DFT results

At the transition-state theory on rev-vdW-DF2//r2SCAN+rVV10 (no better than guessing on published processes) level, the initial uptake of tetrakis(dimethylamido)hafnium after the inhibitor 1,3-diisopropylimidazol-2-ylidene (100 Pa; a layer with a one-molecule gap in each cell wherever it stays) on uncovered W(110) vs. NH2/NH-terminated amorphous Si3N4 (4.3 and 4.3 per nm² respectively) (precursor at 10 Pa) (remark: this method missed its lab check on sticking probabilities; first steps on ideal surfaces, not a film's selectivity; one patch of a glass that a learned potential made; the slab has a lower form; this approach missed its lab check on selectivity; uptake on W(110) may be too high) shows a log10(R_W(110)/R_Si3N4) for uptake at 150 °C of 3.5, a log10(R_W(110)/R_Si3N4) for uptake at 250 °C of 4.9 and a log10(R_W(110)/R_Si3N4) for uptake at 350 °C of 5.8.